Relaxed structures from a DFT study of a Si vacancy near the interface of Si3N4 on Si(111)

They can include metastable forms and reference structures, such as a clean host or a free molecule. Learned potentials proposed many of the starting structures, and made any amorphous part.

A periodic cell (H50N166Si343, charge +1, net moment 1 μB), relaxed in HSE06:
559
Lattice="11.5491 13.3358 0 -11.5491 13.3358 0 -0.9832 0.6514 26.3475" pbc="T T T"
Si -4.122 6.497 0.447
Si 1.601 3.382 0.481
Si -0.416 6.686 0.452
Si 1.603 16.717 0.5
Si -4.122 19.824 0.464
Si -0.427 20.005 0.497
Si 3.61 6.918 0.566
Si 1.777 10.181 0.649
Si 3.599 20.25 0.569
Si -5.868 10.195 0.704
Si 5.686 10.199 0.713
Si -0.33 13.645 0.731
Si 11.216 13.642 0.717
Si -6.272 16.928 0.702
Si 5.276 16.93 0.701
Si 1.772 23.505 0.654
Si -8.068 13.511 0.76
Si 3.487 13.52 0.771
Si -2.237 10.234 0.924
Si -2.237 23.559 0.929
Si -2.211 3.383 0.988
Si -2.21 16.712 1.008
Si 7.483 13.515 1.142
Si 1.632 5.686 1.151
Si -0.238 8.999 1.243
Si -4.07 13.521 1.157
Si 1.629 19.014 1.196
Si -0.244 22.321 1.262
Si -4.078 8.844 1.385
Si 7.47 8.836 1.393
Si 3.68 9.097 1.448
Si -7.871 9.093 1.451
Si -9.985 12.386 1.482
Si -6.09 12.394 1.531
Si 1.572 12.394 1.491
Si 5.463 12.398 1.546
Si -8.072 15.712 1.549
Si -6.107 19.084 1.54
Si 5.438 19.093 1.523
Si -2.226 5.662 1.584
Si 3.484 15.717 1.57
Si -4.291 15.817 1.626
Si 7.258 15.808 1.6
Si -2.254 18.976 1.646
Si -0.231 2.406 1.704
Si -0.229 15.74 1.725
Si -2.122 12.419 1.8
Si 9.427 12.414 1.792
Si 1.617 5.703 3.62
Si -0.236 9.015 3.703
Si 1.641 19.015 3.676
Si -0.246 22.322 3.719
Si -4.111 8.976 3.788
Si 7.441 8.967 3.796
Si 3.632 9.052 3.809
Si 3.623 22.376 3.81
Si -2.219 5.714 3.92
Si -9.938 12.373 3.852
Si -6.081 12.382 3.868
Si 1.625 12.394 3.862
Si 5.479 12.404 3.885
Si -8.018 15.698 3.89
Si 3.548 15.721 3.914
Si 7.376 15.751 3.937
Si -6.042 19.069 3.913
Si 5.493 19.08 3.886
Si -0.263 2.371 4.011
Si -0.256 15.71 4.034
Si -4.177 15.753 3.968
Si -2.28 18.998 4.019
Si -2.131 12.388 4.081
Si 9.416 12.38 4.073
Si 3.529 4.614 4.55
Si 1.687 7.902 4.519
Si 1.68 21.228 4.538
Si -0.251 4.622 4.63
Si -2.155 7.949 4.615
Si -4.134 11.246 4.597
Si 7.414 11.237 4.598
Si -7.992 11.259 4.603
Si 3.567 11.269 4.611
Si 3.548 17.95 4.637
Si -2.173 21.254 4.64
Si 5.514 7.947 4.68
Si -6.033 7.951 4.676
Si -0.22 11.206 4.682
Si -9.901 14.574 4.725
Si -6.08 14.605 4.671
Si 1.665 14.589 4.748
Si 5.478 14.619 4.708
Si 9.318 14.63 4.741
Si -0.266 17.954 4.673
Si 7.403 17.957 4.708
Si -0.234 24.522 4.681
Si -2.228 14.635 4.761
Si -4.24 17.892 4.912
Si 3.31 4.724 6.875
Si 1.682 7.891 6.91
Si -7.967 11.264 6.943
Si 1.683 21.234 6.93
Si -4.114 4.62 7.049
Si -0.272 4.623 6.991
Si -2.181 7.948 6.978
Si -6.041 7.955 7.027
Si 5.531 7.957 7.03
Si -4.155 11.291 6.969
Si -0.235 11.258 7.02
Si 3.591 11.273 6.954
Si 7.409 11.271 6.972
Si -6.067 14.586 6.993
Si -0.296 17.939 7.034
Si 3.57 17.935 7.023
Si -2.196 21.235 6.999
Si -0.252 24.578 7.019
Si -9.893 14.57 7.065
Si -2.213 14.611 7.107
Si 1.673 14.604 7.092
Si 5.507 14.62 7.057
Si 9.328 14.609 7.088
Si -4.304 17.823 7.358
Si 1.7 10.134 7.719
Si -2.205 10.185 7.712
Si -2.216 23.483 7.719
Si 1.682 23.47 7.715
Si -4.115 6.842 7.792
Si -0.239 6.828 7.762
Si 3.636 6.815 7.829
Si -6.057 10.189 7.799
Si 5.498 10.187 7.807
Si -7.948 13.469 7.791
Si -0.258 13.502 7.849
Si 3.607 13.469 7.803
Si -4.144 20.128 7.847
Si 3.599 20.143 7.806
Si -0.244 20.153 7.773
Si -0.282 26.825 7.836
Si -2.195 3.487 7.862
Si 1.622 3.458 7.864
Si -4.158 13.519 7.872
Si 7.401 13.483 7.867
Si -2.226 16.809 7.921
Si 1.633 16.839 7.864
Si 5.525 16.843 7.865
Si -2.196 10.186 10.034
Si 1.697 10.175 10.041
Si -2.181 23.532 10.039
Si 1.705 23.526 10.036
Si -4.128 6.833 10.14
Si -0.229 6.822 10.107
Si -7.893 13.495 10.118
Si 3.637 13.467 10.135
Si -5.792 16.954 10.089
Si -0.219 20.163 10.118
Si -2.18 3.481 10.237
Si 1.689 3.529 10.23
Si 3.642 6.782 10.192
Si -6.048 10.195 10.162
Si 5.506 10.197 10.17
Si -11.791 13.557 10.205
Si -0.243 13.551 10.219
Si 1.666 16.858 10.238
Si 3.632 20.125 10.174
Si -4.105 20.214 10.178
Si -4.143 13.5 10.262
Si 7.408 13.487 10.26
Si -2.149 16.81 10.278
Si 5.585 16.85 10.25
Si -0.248 9.083 10.713
Si -7.81 15.768 10.699
Si -0.236 22.427 10.718
Si -7.98 9.03 10.839
Si 3.572 9.029 10.838
Si -4.098 9.07 10.837
Si 3.631 15.698 10.839
Si -2.186 5.741 10.869
Si -9.834 12.413 10.861
Si -2.169 12.374 10.881
Si 1.704 12.392 10.878
Si 9.387 12.381 10.884
Si -2.174 19.082 10.884
Si -4.081 22.441 10.861
Si 1.69 5.764 11.011
Si 1.694 19.096 11.021
Si -0.247 2.445 11.112
Si -6.065 12.373 11.107
Si 5.481 12.37 11.118
Si -0.235 15.771 11.148
Si -5.956 19.09 11.109
Si 5.558 19.064 11.111
Si -4.055 15.701 11.161
Si 7.468 15.687 11.163
Si -0.279 9.085 13.001
Si -7.867 15.737 13.043
Si -0.271 22.429 13.005
Si 3.618 15.696 13.136
Si -2.188 5.805 13.189
Si -4.15 9.087 13.155
Si 3.479 9.05 13.153
Si -2.165 12.352 13.204
Si 9.389 12.356 13.206
Si -9.865 12.459 13.193
Si 1.676 12.454 13.214
Si -2.178 19.149 13.201
Si -4.14 22.438 13.173
Si 3.479 22.389 13.152
Si 1.782 5.812 13.399
Si 1.783 19.149 13.409
Si -0.273 2.578 13.546
Si -6.143 12.332 13.542
Si 5.406 12.328 13.555
Si 7.487 15.646 13.641
Si -4.058 15.655 13.641
Si -0.278 15.909 13.578
Si -5.931 19.083 13.558
Si 5.603 19.077 13.557
Si -2.182 8.048 13.872
Si -0.196 11.259 13.888
Si -2.174 21.392 13.881
Si -0.189 24.604 13.885
Si -6.111 8.099 14.002
Si 5.445 8.108 13.999
Si -4.096 11.257 14.009
Si 7.46 11.267 14.025
Si -9.831 14.725 13.952
Si 1.686 14.703 14.038
Si 1.53 8.071 14.072
Si -7.882 17.834 14.072
Si 3.654 17.823 14.094
Si 1.532 21.409 14.079
Si -0.245 5.039 14.203
Si -8.152 11.13 14.171
Si 3.395 11.127 14.175
Si -0.241 18.376 14.217
Si -3.906 4.657 14.337
Si -2 14.404 14.301
Si 9.554 14.406 14.299
Si -6.201 14.569 14.319
Si 5.335 14.56 14.343
Si -3.895 17.998 14.344
H -3.919 11.064 15.479
H 7.645 11.081 15.495
N -1.87 8.219 15.589
N -6.16 8.712 15.62
N 5.391 8.709 15.621
N 0.151 11.226 15.624
N -1.864 21.561 15.597
N 0.156 24.569 15.62
N -9.537 14.792 15.661
N 1.983 14.776 15.741
N -7.996 17.224 15.67
N 3.541 17.218 15.694
N -0.542 5.872 15.813
N 1.035 8.435 15.789
N -8.544 10.463 15.81
N 3.005 10.454 15.81
H -4.426 15.477 15.798
H 7.112 15.472 15.801
N -0.538 19.212 15.826
N 1.039 21.776 15.795
N -1.701 13.581 15.857
N 9.852 13.584 15.857
N -3.45 4.801 16.029
H -2.182 9.108 15.963
N -6.737 14.587 16.046
N -3.443 18.14 16.036
H -2.174 22.451 15.972
N 4.802 14.579 16.069
H -5.402 8.378 16.21
H 6.151 8.378 16.209
Si -0.424 7.617 16.309
Si 1.331 10.109 16.318
H -9.951 14.094 16.28
Si -8.176 15.588 16.282
Si 3.361 15.58 16.312
Si -0.419 20.957 16.317
Si 1.332 23.452 16.318
H 1.549 14.117 16.39
Si -1.829 5.01 16.637
Si -7.244 9.581 16.629
Si 4.307 9.578 16.63
Si -1.823 18.349 16.648
H -0.287 3.195 16.683
Si -0.582 12.395 16.663
H -0.283 16.53 16.693
Si -0.574 25.738 16.662
N -4.363 15.578 16.808
N 7.179 15.577 16.81
N -1.264 3.393 16.854
N -1.259 16.731 16.863
Si -2.781 13.366 17.201
Si 8.772 13.365 17.201
N -4.501 13.013 17.27
N 7.051 13.013 17.277
Si -4.429 17.272 17.262
Si 7.116 17.272 17.259
Si -7.509 17.731 17.268
Si 4.037 17.729 17.285
Si -5.589 14.491 17.369
Si 5.958 14.49 17.382
H 3.243 7.629 17.512
H -3.36 7.893 17.531
N -5.904 17.942 17.495
N 5.643 17.944 17.502
H 3.235 20.97 17.511
H -3.355 21.228 17.538
H -8.025 12.422 17.583
H 3.521 12.424 17.58
H 2.012 5.439 17.663
N -6.325 10.574 17.683
N 5.226 10.573 17.683
N -1.878 11.911 17.667
N -10.877 13.062 17.712
N 0.653 13.054 17.73
H 2.009 18.771 17.672
N -1.869 25.249 17.669
N 3.671 8.507 17.791
N 3.666 21.847 17.79
N -8.277 16.208 17.868
N 3.271 16.211 17.892
N 2.951 5.527 18.032
N -0.703 8.161 18.038
N 0.996 10.402 18.018
Si -4.931 11.508 18.042
Si 6.62 11.507 18.046
N 2.947 18.865 18.043
N -0.7 21.497 18.045
N 0.991 23.746 18.018
N -1.974 5.82 18.15
H -11.193 13.912 18.168
H 0.304 13.88 18.209
N -1.972 19.155 18.162
Si -1.9 2.717 18.285
Si -1.9 16.052 18.291
Si -2.271 7.445 18.391
N -2.156 14.377 18.438
N 9.393 14.379 18.436
Si -2.266 20.781 18.399
N -3.694 10.363 18.53
N 7.858 10.364 18.534
N -8.323 12.155 18.514
N 3.223 12.154 18.51
N -3.368 3.617 18.639
N -3.368 16.952 18.645
Si -9.989 11.94 18.707
Si 1.558 11.934 18.709
H -1.498 5.377 18.926
H -1.494 18.713 18.938
Si 0.092 9.34 19.036
N -6.41 14.768 19.004
N 5.139 14.769 19.018
Si 0.093 22.681 19.038
Si -2.303 11.216 19.139
Si -2.299 24.554 19.142
H 0.147 3.528 19.16
Si -7.091 11.156 19.183
Si 4.457 11.156 19.18
H 0.15 16.857 19.168
Si -7.111 8.383 19.301
Si 4.444 8.383 19.302
N -0.594 2.896 19.43
N -5.419 8.114 19.372
Si -7.778 15.894 19.436
N -0.596 16.231 19.439
N -5.414 21.452 19.377
N -5.656 12.066 19.487
N 5.891 12.064 19.488
H -4.214 14.418 19.54
H 7.336 14.418 19.543
Si 3.771 15.894 19.455
Si 3.087 5.577 19.743
Si -4.202 9.253 19.674
Si -4.197 22.59 19.68
Si 3.081 18.914 19.753
Si -2.857 14.005 19.945
Si 8.695 14.005 19.943
H -9.902 15.073 19.917
H 1.649 15.068 19.926
N -3.071 7.78 19.988
N -1.2 10.156 20.003
N -3.068 21.117 19.996
N -1.2 23.491 20.009
N 3.712 7.127 20.147
Si -3.754 4.176 20.174
Si -5.962 13.585 20.165
Si 5.586 13.582 20.171
Si -3.754 17.513 20.18
N 3.706 20.465 20.151
N -4.936 5.414 20.293
N -7.421 9.814 20.267
N 4.128 9.814 20.266
N -2.952 12.329 20.314
N 8.599 12.329 20.317
N -7.476 17.496 20.262
N 4.07 17.498 20.274
N -4.936 18.751 20.296
N 1.187 8.999 20.351
N -10.042 11.966 20.441
N 1.511 11.963 20.442
N 1.188 22.339 20.351
N 1.536 6.104 20.536
Si -4.715 7.015 20.469
N -9.098 15.323 20.485
N 2.449 15.321 20.498
N 1.529 19.441 20.546
Si -4.713 20.351 20.476
Si 2.207 7.687 20.829
H -2.466 7.886 20.808
Si 2.202 21.025 20.835
H -2.464 21.22 20.817
N -2.261 4.524 20.932
N -2.264 17.859 20.944
Si -1.173 3.157 21.002
Si -1.175 16.494 21.01
N -4.342 9.933 21.212
N 7.209 9.934 21.217
N -2.377 15.153 21.158
N 9.175 15.153 21.154
N -4.774 16.574 21.233
N 6.777 16.573 21.228
Si -6.039 17.749 21.222
Si 5.512 17.748 21.223
N -7.174 12.96 21.26
N 4.375 12.957 21.266
Si 1.364 10.483 21.369
Si 1.362 23.822 21.37
Si -8.778 12.512 21.611
Si 2.771 12.51 21.617
N -4.975 13.991 21.563
N 6.576 13.988 21.566
Si -3.807 11.545 21.707
Si 7.745 11.546 21.712
N 0.334 3.914 21.784
Si -1.334 10.101 21.78
N 0.328 17.25 21.796
Si -1.335 23.43 21.787
Si 0.668 5.573 21.902
Si 0.662 18.909 21.914
Si -7.784 9.648 22.032
Si 3.768 9.648 22.032
Si -3.937 15.298 21.973
Si 7.614 15.297 21.969
N -5.015 7.353 22.142
N -5.012 20.688 22.15
Si -9.467 15.301 22.2
Si 2.08 15.298 22.211
N -8.807 10.939 22.332
N 2.742 10.935 22.335
N 2.724 8.262 22.378
N 2.717 21.601 22.383
Si -2.115 5.037 22.521
N -0.836 6.205 22.523
Si -4.945 8.976 22.539
N 0.149 10.434 22.516
Si -2.118 18.369 22.536
N -0.841 19.537 22.546
Si -4.943 22.312 22.545
N 0.15 23.762 22.521
N -2.426 11.165 22.596
Si -6.056 13.14 22.565
Si 5.494 13.138 22.57
N -2.425 24.498 22.602
N -1.936 8.697 22.753
N -9.116 13.683 22.758
N 2.43 13.678 22.767
N -1.939 22.029 22.769
N -6.356 18.319 22.872
N 5.195 18.318 22.871
N -5.017 11.89 22.998
N 6.535 11.891 23.004
H 2.604 5.487 23.11
N -6.469 9.55 23.058
N 5.081 9.552 23.061
H 2.604 18.825 23.111
N -10.942 15.257 23.181
N 0.607 15.26 23.195
N -3.487 5.509 23.317
N 1.685 5.886 23.284
N -8.213 16.032 23.252
N 3.337 16.028 23.255
N -3.49 18.843 23.334
N 1.684 19.22 23.291
N -1.597 3.612 23.399
Si -5.086 6.11 23.383
N -1.601 16.945 23.415
Si -5.087 19.445 23.393
Si 0.1 3.523 23.483
Si 0.096 16.859 23.497
Si -1.066 7.476 23.647
N -3.741 15.241 23.673
N 7.813 15.241 23.667
Si -1.074 20.806 23.674
Si 1.97 7.543 23.774
Si -2.645 9.92 23.782
Si 1.965 20.879 23.779
Si -2.645 23.257 23.792
N -6.582 13.907 24.01
N 4.967 13.906 24.012
Si -8.248 14.415 24.021
Si 3.302 14.413 24.028
Si -7.152 17.189 24.006
Si 4.4 17.186 24.004
N 0.422 8.207 24.137
N -4.262 9.534 24.073
Si -5.603 10.654 24.06
Si 5.947 10.655 24.067
N 0.417 21.539 24.149
N -4.263 22.87 24.08
Si 0.185 9.942 24.173
Si 0.182 23.274 24.179
Si -2.423 2.669 24.581
Si -5.193 14.865 24.565
Si 6.36 14.862 24.559
Si -2.427 16.002 24.596
N -1.383 10.164 24.908
Si -10.958 15.045 24.888
Si 0.592 15.048 24.902
N -5.953 16.319 24.891
N 5.605 16.319 24.882
N -1.384 23.5 24.916
Si -3.193 5.7 24.997
H 3.893 7.992 24.967
H -9.532 11.185 24.97
H 2.014 11.2 24.959
Si -3.199 19.03 25.015
H 3.891 21.308 24.975
N -4.813 6.448 25.149
N -1.87 6.875 25.125
N 0.632 3.485 25.155
N 2.962 7.645 25.174
H -6.606 12.245 25.212
H 4.947 12.247 25.22
N 0.63 16.823 25.17
H -5.268 16.992 25.23
H 6.292 16.994 25.215
N -4.819 19.779 25.164
N -1.877 20.202 25.16
N 2.953 20.981 25.178
N -1.194 1.47 25.345
N 1.126 10.826 25.266
H -1.421 11.097 25.298
H -8.165 18.912 25.323
H 3.37 18.898 25.321
N 1.124 24.156 25.272
H -1.419 24.431 25.311
N -6.484 11.245 25.374
N 5.069 11.247 25.383
N -9.389 14.323 25.375
N 2.164 14.327 25.384
N -1.196 14.805 25.358
N -7.669 18.032 25.396
N 3.88 18.026 25.392
N -3.006 4.036 25.591
H -3.881 13.341 25.621
H 7.659 13.316 25.602
N -3.012 17.367 25.609
H -3.412 11.275 25.836
H 8.133 11.256 25.84
N -4.478 14.116 25.876
N 7.073 14.098 25.862
